Calculations on subsurface interstitial C beneath the ferromagnetic Co(0001) surface (C in its lowest-energy position at 2.15–4.3 Å depth, 2.1 atoms nm⁻²) with rev-vdW-DF2 yield a C vibrational frequency (lowest of three modes, frozen lattice) of 641 cm^-1, a second lowest of the three C normal-mode frequencies in a rigid host of 643 cm^-1 and a C vibrational frequency (highest of three modes, frozen lattice) of 667 cm^-1.